Simulation summary

At the HSE06 level, a Si dangling bond (backed by two Si and one O) near the interface of HfO2 on Si(001) (0.4 Å into the Si from interface 1, the upper (001) face of Si against HfO2, total charge +1, reaction: Si-H + H on an anion → bare Si + H2) (remark: one path at one site in one model; the end was held apart, and is no minimum; this method missed its lab check) shows a final-state energy relative to the isolated neutral dangling bond, gas-phase H2 and a hole at the Si VBM of -0.19 eV.
At the r2SCAN level, near-interface Si dangling bond (back bonds: 2 N, 1 O) in Si2N2O on Si(001) (3.5 Å into the amorphous Si2N2O from interface 1, total charge +1, reaction: among the atoms of Si-H + H on an anion, a step that breaks O-H and forms H-H) (remark: one path at one site in one model; the H2 is bound to the site; the end was held apart, and is no minimum; not checked against measurements) shows a final-state energy relative to the isolated neutral dangling bond, gas-phase H2 and a hole at the Si VBM of 0.38 eV.